DFT results

formula; symmetry; method; shear modulus [GPa]; Young's modulus [GPa]; Poisson ratio; density [g/cm³]; hydrostatic bulk modulus [GPa]; universal anisotropy index; measured
Sc2TiB6; P6/mmm; r²SCAN; 224; 498; 0.11; 3.93; 213; 0.12; -
orthorhombic Ga3GeLa3; Imm2; r²SCAN; 41.5; 101; 0.22; 6.33; 59.0; 0.16; -
monoclinic Cs2HfMo3O12; C2/c; r²SCAN; 12.9; 32.9; 0.28; 4.34; 20.9; 1.7; -
trigonal NiO9Rh2Sr3; P-3m1; r²SCAN+U; 74.8; 194; 0.30; 6.15; 161; 0.01; -
monoclinic AuGa4La; P2_1/m; r²SCAN; 30.9; 81.8; 0.32; 8.45; 76.1; 0.72; -
monoclinic CdO2Zn; Cm; r²SCAN; 34.7; 95.8; 0.38; 6.70; 131; 0.87; -
Y2Sc3Rh2; C2/m; r²SCAN; 26.6; 70.7; 0.33; 5.35; 68.5; 0.48; -
orthorhombic CoCrIrV; Pmmm; r²SCAN; 97.2; 253; 0.30; 11.4; 207; 1.8; -
orthorhombic potassium aurate; Pmmm; r²SCAN; 25.2; 65.9; 0.31; 7.01; 44.6; 5.1; density 7.06 g/cm³ (X-ray powder diffraction)
hexagonal PSi2Ti6; P-62m; r²SCAN; 94.3; 235; 0.25; 4.52; 154; 0.17; -
MgBeSn2As4; I-4; r²SCAN+rVV10; 33.0; 84.0; 0.27; 4.82; 61.9; 0.58; -
Hf4PdC3; R-3m; r²SCAN; 106; 270; 0.28; 12.6; 200; 0.68; -